ZnTaO3 [Pm-3m, #221] | vdW-DF | mean atomic volume 13 Å³/atom